Computed values

Within optB86b-vdW, InNiCu2Sn8 (space group I4/mmm) is found to have a computed band gap of 0.0 eV.

Within PBEsol, CsRbSe (space group F-43m) is found to have a shear modulus (Hill average) of 5.77 GPa, a Young's modulus (Hill average) of 15.28 GPa, an elastic constant C11 of 24.56 GPa, an elastic constant C12 of 9.41 GPa and an elastic constant C44 of 4.81 GPa.